the gas-phase reaction O3 → O2 + O was studied in PBE0-D3(BJ) (remark: not checked against measurements), where its enthalpy of reaction at 298 K equals 71.8 kJ/mol and its reaction entropy change, ΔSr, at 298 K and 1 bar equals 128 J/(mol K).